[PBEsol+D3(BJ)] triclinic Tl4K3CsO4 [P1] (remark: doubtful: it includes the strain energy of another functional's geometry): ΔH_mix relative to KTlO (C2/m) and CsTlO (C2/m) = 15.10 meV/atom